[r²SCAN-D4/SMD//B3LYP-D4 with 12 explicit outer waters] the aqueous equilibrium [Ru(H2O)6]²⁺ + NO3⁻ ⇌ [Ru(NO3)(H2O)5]⁺ + H2O, ligand, in any protonation state: nitrate (remark: the same calculation in ωB97M-V/SMD missed its lab check; the method's mean absolute error on like measurements is 1.9 log units; a structure keeps a stray imaginary mode): log10 of the binding constant at 25 °C = 6.4